AlMn₅ (Cmmm, orthorhombic) | r2SCAN, with independent particles | k_film(365 nm) 2.58 | film refractive index at 365 nm 2.49
Ni₄TiP₂ (P4₂/mnm, tetragonal) | r2SCAN (remark: the magnetic order is undecided) | max. atomic moment 0.29 μ_B | spontaneous magnetization 0.10 T | magnitude of the spin polarization at the Fermi level 0.00 % | min(E_non-FM) − EFM 2 meV per magnetic atom
In₂CuLiTe₄ (I4̄, tetragonal) | r2SCAN | κ_lat along the a axis at 300 K from the phonon Boltzmann equation in r2SCAN 5.82 W m⁻¹ K⁻¹ | κL along b at 300 K (r2SCAN, phonon BTE) 5.82 W m⁻¹ K⁻¹ | κL along c at 300 K (r2SCAN-BTE) 6.04 W m⁻¹ K⁻¹ | MFP below which phonons contribute 50% of κ_lat at 300 K (r²SCAN, BTE) 164.4 nm | isotopically pure average lattice thermal conductivity at 300 K (r2SCAN, BTE) 5.97 W m⁻¹ K⁻¹ | four-phonon scattering fraction for heat-carrying modes at 300 K from the Boltzmann transport equation with r2SCAN 19.3 %
CsNiCrF6 (Imma) | r2SCAN+U (remark: the magnetic order is undecided) | magnetic moment per atom 0.00 μB/atom
KNiIO6 (P312) | Boltzmann equation in r2SCAN+U | κC/(κP + κC) at T = 300 K (r2SCAN+U phonon BTE) 1.50 % | κ_lat anisotropy ratio (max/min) at 300 K from BTE calculations using r2SCAN with a Hubbard U correction 8.21 | lowest directional κL at 300 K (r2SCAN+U, phonon BTE) 1.57 W m⁻¹ K⁻¹ | average frequency-normalised phonon broadening at 300 K from r2SCAN+U Boltzmann transport calculations 0.96 % | average lattice thermal conductivity at 300 K from the Boltzmann transport equation with r2SCAN+U 9.13 W m⁻¹ K⁻¹ | orientationally averaged lattice contribution to the thermal conductivity for a crystallite size of 50 nm at 300 K (DFT+U, r2SCAN functional) 5.5 W m⁻¹ K⁻¹
Al₅CuTe₈ (P4̄2m, tetragonal) | r2SCAN's bands fitted to HSE06's (with spin-orbit coupling) | HSE06+SOC band gap of the bands used 1.55 eV
Al₃InP₄(331) surface (P4̄3m, cubic) | r2SCAN (remark: may be polar) | surface formation energy 1.16 J m⁻²
Mg3CdTe4 (P-4m2) | AMSET (r2SCAN's bands fitted to HSE06's, with spin-orbit coupling) | μe (AMSET, 300 K) 243 cm² V⁻¹ s⁻¹ | AMSET-calculated power factor (PF) at 300 K, maximised over electron concentration 5.3 μW/(cm K²) | AMSET-predicted Seebeck coefficient α at 300 K for 10¹⁹ cm⁻³ electron doping -116 μV/K | ZT at optimal n-type doping (T = 300 K, assumed κL) 0.14 | second-best-axis μn at 300 K computed with AMSET 248 cm² V⁻¹ s⁻¹ | inverse electron lifetime due to polar phonons in the impurity-free crystal at 300 K 38.3 per ps